Formula  Space group  Case  Functional  Remark  Result
BiNdO2Cl2  No. 99  -  r2SCANh  -  electronic contribution to the dielectric constant 4.64; lowest zone-center optical phonon frequency 75 cm^-1; top of the phonon spectrum at Γ with the LO–TO correction applied 550 cm^-1
beta-BiAsO4  -  -  DFT (r2SCAN)  -  κ_L along the highest-κ direction at 300 K (r2SCAN, BTE) 2.91 W/(m·K)
Sc8C3OS4  No. 166  -  DFT (r2SCAN)  -  bulk modulus B_0 134 GPa
MnV6Ge  No. 200  -  DFT (r2SCAN)  -  modulus of rigidity (G) 102 GPa; Young's modulus 254 GPa
Sn2Ni2VSc  No. 160  -  DFT (r2SCAN)  -  theoretical density 7.11 g/cm³; energy above the convex hull of competing phases -11 meV/atom; energy of cohesion 4.54 eV atom⁻¹
RhHfSi  No. 62  (101)-oriented surface  DFT (r2SCAN)  -  surface energy per unit area 2.3 J/m2
TiPb3O5  No. 4  -  DD-RSH-CAM with spin-orbit coupling  -  computed band-gap energy 3.9 eV
AlZnSr2  No. 160  -  r2SCAN+rVV10  the magnetic order is undecided  largest local moment 0.02 μ_B; saturation magnetization 0.01 T; abs(P(E_F)) 3 %